We ran PBEsol + non-self-consistent spin-orbit coupling on rescaled r2SCAN geometries on a free-standing 1.25 nm diameter [2-1-10] nanowire of Re (P63/mmc) (23 atoms per repeat, 300 K, current along the wire) (remark: not checked against measurements) and found that its ballistic conductance G_b with E_F shifted by -0.2 eV is 15.8 G₀, its ballistic conductance G_b with E_F shifted by -0.1 eV is 15.5 G₀, its ballistic conductance G_b with E_F shifted by +0.1 eV is 16.9 G₀ and its ballistic conductance G_b with E_F shifted by +0.2 eV is 16.6 G₀.